rev-vdW-DF2 run on the reaction Ru(C2H5)Cp(CO)* → RuCp(CO)* + C2H5* on Ru(0001) (remark: this method missed its lab check) finished: intrinsic activation energy of the surface step, from the adsorbed reactant = 0.31 eV
optB88-vdW//rev-vdW-DF2 run on CH3I(a) → CH3(a) + I(a) on the Mo(110) facet (remark: the same calculation in rev-vdW-DF2 missed its lab check) finished: intrinsic activation energy of the surface step, from the adsorbed reactant = 0.26 eV, E_TS relative to the gas-phase reactant = -1.02 eV
optB88-vdW//rev-vdW-DF2 run on cyclo[CH(SiCl2)CHCHCHCH](ads) → cyclo[CH(SiCl)CHCHCHCH](ads) + Cl(ads) over Si-terminated TaSi2 (10-12) (remark: the same calculation in rev-vdW-DF2 missed its lab check) finished: intrinsic activation energy of the surface step, from the adsorbed reactant = 0.34 eV
RPBE//rev-vdW-DF2 run on reaction Pt(MeCp)(CH3)3* → Pt(MeCp)(CH3)2* + CH3* on Si-terminated PtSi(011) (axes b < a < c) precovered with 3.8 N(CH3)2 per nm², surface cell area 1.58 nm² (remark: the reactant is unbound in this method, so this means little) finished: intrinsic activation energy of the surface step, from the adsorbed reactant = 1.64 eV
RPBE//rev-vdW-DF2 run on the reaction SiH2Cl2* → SiHCl2* + H* on Si-terminated C54-TiSi2(111) precovered with 8.8 Si per nm², 1.36 nm² cell (remark: the reactant is unbound in this method, so this means little) finished: intrinsic activation energy of the surface step, from the adsorbed reactant = 1.08 eV
RPBE//rev-vdW-DF2 run on reaction Mo(N(CH3)2)4* → Mo(N(CH3)2)3* + N(CH3)2* on Si-terminated tetragonal MoSi2(112) precovered with 6.1 Cl per nm², surface cell area 1.65 nm² (remark: the surface itself rearranges; includes a transfer of charge that depends on the cell, and is probably overstated; the layer rearranges into a higher form than its reference, and a lower one may exist; the search may have missed a lower arrangement of the layer; may include a further rebuilding of the surface) finished: intrinsic activation energy of the surface step, from the adsorbed reactant = 5.28 eV
rev-vdW-DF2 run on bond-breaking step CH3CH2OH* → CH3CH2O* + H* on chlorine-precovered rhodium (111), 6.0 Cl nm⁻², surface cell area 1.01 nm² (remark: this method missed its lab check on clean surfaces' barriers) finished: intrinsic activation energy of the surface step, from the adsorbed reactant = 1.07 eV, reverse activation barrier from the separately adsorbed products = 0.66 eV, transition-state destabilisation relative to the clean surface, both energies referenced to the gas (positive = less stable) = 0.18 eV
RPBE//rev-vdW-DF2 run on reaction Ir(C2H4)2(Cp)* → Ir(C2H4)2* + (Cp)* on Ir(111) (remark: the path may rise further; only an estimate, as no saddle converged; the reactant is unbound in this method, so this means little) finished: intrinsic activation energy of the surface step, from the adsorbed reactant = 0.76 eV